Calculated properties

According to r2SCAN+rVV10, amorphous Hf77Si23 oxynitride with 25% N (remark: a learned potential made the glass; this method failed its lab check; its conductivities tend to be low) has a thermal conductivity (Allen-Feldman, 600 K) of 0.878 W/mK.

According to r2SCAN+rVV10, a-Si₄₀Se₆₀ (at.%) (remark: a learned potential made the glass; this method failed its lab check; its conductivities tend to be low) has a thermal conductivity (Allen-Feldman, 100 K) of 0.138 W/mK, a thermal conductivity (Allen-Feldman, 150 K) of 0.155 W/mK, a thermal conductivity (Allen-Feldman, 200 K) of 0.166 W/mK, a thermal conductivity (Allen-Feldman, 250 K) of 0.173 W/mK, a thermal conductivity (Allen-Feldman, 400 K) of 0.183 W/mK and a thermal conductivity (Allen-Feldman, 500 K) of 0.185 W/mK.

At the r2SCAN+rVV10 level, a-As₁₇Sb₅₀Se₃₃ (at.%) (remark: a learned potential made the glass; this method failed its lab check; its conductivities tend to be low) shows a thermal conductivity (Allen-Feldman, 100 K) of 0.164 W/mK, a thermal conductivity (Allen-Feldman, 150 K) of 0.173 W/mK, a thermal conductivity (Allen-Feldman, 200 K) of 0.177 W/mK, a thermal conductivity (Allen-Feldman, 250 K) of 0.179 W/mK, a thermal conductivity (Allen-Feldman, 400 K) of 0.181 W/mK and a thermal conductivity (Allen-Feldman, 500 K) of 0.181 W/mK.

According to r2SCAN+rVV10, a-Ge₃₂As₃₃Se₃₅ (at.%) (remark: a learned potential made the glass; this method failed its lab check; its conductivities tend to be low) has a thermal conductivity (Allen-Feldman, 600 K) of 0.186 W/mK.

According to r2SCAN+rVV10, a-Ge₁₃Si₂₀Sb₂₅Se₄₂ (at.%) (remark: a learned potential made the glass; this method failed its lab check; its conductivities tend to be low) has a thermal conductivity (Allen-Feldman, 100 K) of 0.132 W/mK, a thermal conductivity (Allen-Feldman, 150 K) of 0.140 W/mK, a thermal conductivity (Allen-Feldman, 200 K) of 0.143 W/mK, a thermal conductivity (Allen-Feldman, 250 K) of 0.145 W/mK, a thermal conductivity (Allen-Feldman, 400 K) of 0.147 W/mK and a thermal conductivity (Allen-Feldman, 500 K) of 0.148 W/mK.

At the r2SCAN+rVV10 level, a-Si₀.₉₅Al₀.₀₅O₀.₇₅₂N₀.₈₁₅ (remark: a learned potential made the glass; this method failed its lab check; its conductivities tend to be low) shows a thermal conductivity (Allen-Feldman, 100 K) of 0.448 W/mK, a thermal conductivity (Allen-Feldman, 150 K) of 0.701 W/mK, a thermal conductivity (Allen-Feldman, 200 K) of 0.893 W/mK, a thermal conductivity (Allen-Feldman, 250 K) of 1.04 W/mK, a thermal conductivity (Allen-Feldman, 400 K) of 1.30 W/mK and a thermal conductivity (Allen-Feldman, 500 K) of 1.39 W/mK.

At the r2SCAN+rVV10 level, amorphous Sb17Ge5Se46Te32 (remark: a learned potential made the glass; this method failed its lab check; its conductivities tend to be low) shows a thermal conductivity (Allen-Feldman, 600 K) of 0.144 W/mK.

At the r2SCAN+rVV10 level, a-Ga₁₂Ge₄₆As₁₁Se₃₁ (at.%) (remark: a learned potential made the glass; this method failed its lab check; its conductivities tend to be low) shows a thermal conductivity (Allen-Feldman, 100 K) of 0.220 W/mK, a thermal conductivity (Allen-Feldman, 150 K) of 0.241 W/mK, a thermal conductivity (Allen-Feldman, 200 K) of 0.250 W/mK, a thermal conductivity (Allen-Feldman, 250 K) of 0.254 W/mK, a thermal conductivity (Allen-Feldman, 400 K) of 0.260 W/mK and a thermal conductivity (Allen-Feldman, 500 K) of 0.261 W/mK.

At the r2SCAN+rVV10 level, amorphous Sb20Te66Se14 (remark: a learned potential made the glass; this method failed its lab check; its conductivities tend to be low) shows a thermal conductivity (Allen-Feldman, 100 K) of 0.143 W/mK, a thermal conductivity (Allen-Feldman, 150 K) of 0.149 W/mK, a thermal conductivity (Allen-Feldman, 200 K) of 0.151 W/mK, a thermal conductivity (Allen-Feldman, 250 K) of 0.152 W/mK, a thermal conductivity (Allen-Feldman, 400 K) of 0.153 W/mK and a thermal conductivity (Allen-Feldman, 500 K) of 0.153 W/mK.

According to r2SCAN+rVV10, a-Ge₁₈Si₃₀Te₃₆Se₁₆ (at.%) (remark: a learned potential made the glass; this method failed its lab check; its conductivities tend to be low) has a thermal conductivity (Allen-Feldman, 100 K) of 0.129 W/mK, a thermal conductivity (Allen-Feldman, 150 K) of 0.137 W/mK, a thermal conductivity (Allen-Feldman, 200 K) of 0.141 W/mK, a thermal conductivity (Allen-Feldman, 250 K) of 0.143 W/mK, a thermal conductivity (Allen-Feldman, 400 K) of 0.145 W/mK and a thermal conductivity (Allen-Feldman, 500 K) of 0.145 W/mK.

According to r2SCAN+rVV10, a-Ge₂₇As₄₃Te₃₀ (at.%) (remark: a learned potential made the glass; this method failed its lab check; its conductivities tend to be low) has a thermal conductivity (Allen-Feldman, 600 K) of 0.159 W/mK.

At the r2SCAN+rVV10 level, amorphous Si53Ca47 oxynitride with 37% N (remark: a learned potential made the glass; this method failed its lab check; its conductivities tend to be low) shows a thermal conductivity (Allen-Feldman, 600 K) of 1.07 W/mK.

According to r2SCAN+rVV10, a-In₁₁Sb₅₇Te₁₈Se₁₄ (at.%) (remark: a learned potential made the glass; this method failed its lab check; its conductivities tend to be low) has a thermal conductivity (Allen-Feldman, 600 K) of 0.186 W/mK.

According to r2SCAN+rVV10, a-Si₀.₆₉Al₀.₁₇Ca₀.₁₄O₁.₁₈₃N₀.₃₉₄ (remark: a learned potential made the glass; this method failed its lab check; its conductivities tend to be low) has a thermal conductivity (Allen-Feldman, 100 K) of 0.429 W/mK, a thermal conductivity (Allen-Feldman, 150 K) of 0.632 W/mK, a thermal conductivity (Allen-Feldman, 200 K) of 0.778 W/mK, a thermal conductivity (Allen-Feldman, 250 K) of 0.884 W/mK, a thermal conductivity (Allen-Feldman, 400 K) of 1.07 W/mK and a thermal conductivity (Allen-Feldman, 500 K) of 1.14 W/mK.

At the r2SCAN+rVV10 level, a-Ga₁₁Ge₃₁Te₁₀Se₄₈ (at.%) (remark: a learned potential made the glass; this method failed its lab check; its conductivities tend to be low) shows a thermal conductivity (Allen-Feldman, 100 K) of 0.158 W/mK, a thermal conductivity (Allen-Feldman, 150 K) of 0.169 W/mK, a thermal conductivity (Allen-Feldman, 200 K) of 0.174 W/mK, a thermal conductivity (Allen-Feldman, 250 K) of 0.177 W/mK, a thermal conductivity (Allen-Feldman, 400 K) of 0.180 W/mK and a thermal conductivity (Allen-Feldman, 500 K) of 0.180 W/mK.

According to r2SCAN+rVV10, a-Al₀.₇₈Si₀.₂₂O₀.₆₄₄N₀.₆₄₄ (remark: a learned potential made the glass; this method failed its lab check; its conductivities tend to be low) has a thermal conductivity (Allen-Feldman, 600 K) of 1.85 W/mK.